First-principles data

Y on Mo's site in 2H-MoSe2 (P63/mmc) was studied in HSE06, where its distance from the Y atom to its nearest neighbour, Se (charge 0) equals 2.70 Å, its displacement of the Y atom from the lattice site (charge 0) equals 0.00 Å, its distance from the Y atom to its nearest neighbour, Se (charge -1) equals 2.69 Å, its displacement of the Y atom from the lattice site (charge -1) equals 0.01 Å, its distance from the Y atom to its nearest neighbour, Se (charge -2) equals 2.69 Å and its displacement of the Y atom from the lattice site (charge -2) equals 0.03 Å.
Within HSE06, Y on the As site (Y_As) in As2Se3 (C2/m) (on the 4i site with 6 Se neighbours at a mean 2.68 Å) (remark: this charge state isn't settled) is found to have a distance from the Y atom to its nearest neighbour, Se (charge 0) of 2.80 Å, a displacement of the Y atom from the lattice site (charge 0) of 0.19 Å, a distance from the Y atom to its nearest neighbour, Se (charge -2) of 2.78 Å and a displacement of the Y atom from the lattice site (charge -2) of 0.25 Å.